Compound & Symmetry & System & Functional & Remark & Result \\
\hline
zinc-blende AlAs & F$\bar{4}$3m & F interstitial, -1 charge state, 1 × 10²⁰ defects per cm³, excluding phonon scattering by free carriers & HSE06 (partly with r2SCAN force constants) + T-matrix and Boltzmann transport & the same calculation in r2SCAN missed its lab check on dopants that give free carriers; the defect's scattering is probably a little low & average inverse phonon lifetime due to defects at 0.5 THz 0.017 ns⁻¹; average inverse phonon lifetime due to defects at 1 THz 0.31 ns⁻¹; average inverse phonon lifetime due to defects at 1.5 THz 2.0 ns⁻¹; average inverse phonon lifetime due to defects at 2 THz 16 ns⁻¹; average inverse phonon lifetime due to defects at 3 THz 65 ns⁻¹; average inverse phonon lifetime due to defects at 4 THz 53 ns⁻¹ \\
bixbyite In$_{2}$O$_{3}$ & - & Cr incorporated on the In sublattice, 1×10²⁰ cm⁻³ of neutral defects at In(C2) sites, each with 3 unpaired electrons & PBEsol (partly with r2SCAN force constants) + T-matrix and Boltzmann transport & the same calculation in r2SCAN missed its lab check; leaves out scattering by the defect's spin or reorientation; sensitive to a small gap between the defect's levels & average inverse phonon lifetime due to defects at 0.5 THz 0.0087 ns⁻¹; average inverse phonon lifetime due to defects at 1 THz 0.14 ns⁻¹; average inverse phonon lifetime due to defects at 1.5 THz 0.74 ns⁻¹; average inverse phonon lifetime due to defects at 2 THz 2.7 ns⁻¹; average inverse phonon lifetime due to defects at 3 THz 17 ns⁻¹; average inverse phonon lifetime due to defects at 4 THz 38 ns⁻¹ \\
C & Fd$\bar{3}$m & Se substitutional, charge state +1, 1 unpaired electron, free-carrier scattering neglected, defect concentration 1 × 10²⁰ cm⁻³ & r2SCAN + T-matrix and Boltzmann transport & this method missed its lab check on dopants that give free carriers; leaves out scattering by the defect's spin or reorientation & average inverse phonon lifetime due to defects at 4 THz 6.8 ns⁻¹; average inverse phonon lifetime due to defects at 6 THz 210 ns⁻¹; average inverse phonon lifetime due to defects at 8 THz 540 ns⁻¹; average inverse phonon lifetime due to defects at 12 THz 260 ns⁻¹; average inverse phonon lifetime due to defects at 16 THz 170 ns⁻¹; average inverse phonon lifetime due to defects at 24 THz 130 ns⁻¹ \\
AlSb & F-43m & N on Sb's site, charge -1, 1 unpaired electron, no free-carrier scattering, 1e20 defects/cm³ & r2SCAN + T-matrix and Boltzmann transport & this method missed its lab check on dopants that give free carriers; the defect's scattering is probably a little low; leaves out scattering by the defect's spin or reorientation & average inverse phonon lifetime due to defects at 0.5 THz 0.15 ns⁻¹; average inverse phonon lifetime due to defects at 1 THz 3.0 ns⁻¹; average inverse phonon lifetime due to defects at 1.5 THz 16 ns⁻¹; average inverse phonon lifetime due to defects at 2 THz 45 ns⁻¹; average inverse phonon lifetime due to defects at 3 THz 100 ns⁻¹ \\
zinc-blende InAs & - & vanadium incorporated on the In sublattice, neutral defect with 2 unpaired electrons, concentration 1 × 10²⁰ cm⁻³ & r2SCAN + T-matrix and Boltzmann transport & this method missed its lab check; leaves out scattering by the defect's spin or reorientation; the host's gap nearly or wholly closes in this functional & average inverse phonon lifetime due to defects at 0.5 THz 0.057 ns⁻¹; average inverse phonon lifetime due to defects at 1 THz 1.7 ns⁻¹; average inverse phonon lifetime due to defects at 1.5 THz 17 ns⁻¹; average inverse phonon lifetime due to defects at 2 THz 58 ns⁻¹ \\